When NaHgPS4 (I-4) is calculated with DFT-HSE06, the calculated direct gap Eg^dir is 3.72 eV, the calculated Eg (with SOC) is 3.32 eV and the calculated minimum direct band gap with spin-orbit coupling is 3.72 eV. We ran DFT-r2SCAN on Cs2RbPaO4 (P2/m) and found that its cesium 5p occupation number per atom is 5.9, its occupied Cs 5p band centre relative to the VBM is -8.53 eV, its rubidium 4p occupation number per atom is 5.9, its occupied Rb 4p band centre relative to the VBM is -9.96 eV, its protactinium 6d occupation number per atom is 1.7 and its occupied Pa 6d band centre relative to the VBM is -2.45 eV. We ran DFT-r2SCAN on Rh5IrB4 (C2/m) and found that its mean atoms-in-molecules (AIM) basin volume for Rh is 14.2 Å^3, its mean atoms-in-molecules (AIM) basin volume for Ir is 15.0 Å^3 and its mean atoms-in-molecules (AIM) basin volume for B is 6.5 Å^3. When MgZnSnO4 (Imma) is calculated with DFT-r2SCAN, the electric field gradient Vzz at Mg is 0.82 ×10²¹ V/m², the EFG asymmetry parameter η at the Mg site is 0.02, the magnitude of the Mg quadrupole coupling constant is 3.96 MHz, the maximum magnesium nuclear quadrupole resonance (NQR) frequency is 1.19 MHz, the electric field gradient Vzz at Zn is -2.36 ×10²¹ V/m² and the EFG asymmetry parameter η at the Zn site is 0.79. We ran r²SCAN+rVV10 on CaLa6Se8 (Fm-3m) and found that its modulus of rigidity is 33.7 GPa, its Young's modulus E is 86.2 GPa, its ν is 0.28, its ρ is 5.64 g/cm^3, its inverse volume compressibility is 65.1 GPa and its AU is 2.1. We ran DFT-r2SCAN on CaBi2B4O10 (P-1) and found that its stiffness matrix element C45 is 14.1 GPa, its stiffness matrix element C46 is -8.5 GPa and its stiffness matrix element C56 is 0.8 GPa. When Sr5Au2N2 (C2/m) is calculated with r²SCAN+rVV10, the bulk modulus K is 34 GPa. When Cu3Sn4O12 (Im-3) is calculated with DFT-r2SCAN, the volume scaling exponent of the magnetic moment is 0.04 and the inverse volume compressibility is 204 GPa.